Calculated properties

According to PBE+D3(BJ), Al-site Si (site 2 of 4) in ordered AlSe₀.₇₅S₀.₂₅ (P3m1) (1 in 16) (remark: doubtful) has a net spin moment of the cell of 0.111 μB and a largest spin moment on one atom of 0.004 μB.
According to PBE+D3, Sn-site Bi in tetragonal barium tetrafluorostannate (1 in 4) (remark: doubtful) has a net spin moment of the cell of 0.331 μB and a largest spin moment on one atom of 0.098 μB.